DFT results

With GGA-PBE, we obtain for LiMg2Ni3 in R-3m, rhombohedral a volume of 13.6 Å³ per atom.
Calculations on MnSbO2F in Cc, monoclinic with r2SCAN+U yield a calculated band gap of 2.85 eV.
Calculations on Hg2VF6 in Imma, orthorhombic with r2SCAN+U yield a largest atomic moment of 0.78 μB, a magnetisation of 0.00 T and a lead of parallel spins over the best other order of -1 meV per magnetic atom.
With HSE, we obtain for ordered Rb1.5K0.5O in R3m, rhombohedral a formation energy of -0.88 eV per atom.